DFT results

Calculations on the etch step (*Si)Si(OH)3 + H2O(g) → *SiH + Si(OH)4(g) (H2O breaking the last Si-Si back bond; once the site has reacted with 2 H2O) on Si(111), with one H on each top Si atom (1.15 nm² cell) with r2SCAN+rVV10 (remark: may include the relief of strain in an etched pit) yield a length of the new Si-H bond in the product of 1.47 Å.
Calculations on the etch step (*O)2SiF2 + H2(g) → (*O)SiHF2 + *OH (H2 breaking the Si-O back bond) on α-quartz SiO2(0001) with 9.7 geminal silanols per nm² (1.44 nm² cell) with r2SCAN+rVV10 yield a length of the new Si-H bond in the product of 1.46 Å and a length of the new O-H bond in the product of 0.97 Å.
Calculations on the etch step H(g) → H (on the site's own Si), with the surface's Ge-Si parted (the first reaction of H• near the Si-Ge dimer bond of (*Ge)2(*GeF)SiF) on Si0.5Ge0.5(100)-(2×1), with one F on each dimer atom (at a site where one Si atom starts bonded to F at 1.59, Ge at 2.38, Ge at 2.39, Ge at 2.46 Å, 1.22 nm² cell) with r2SCAN+rVV10 (remark: its electronic state is in doubt; one random arrangement of the alloy) yield a length of the new Si-H bond in the product of 1.49 Å.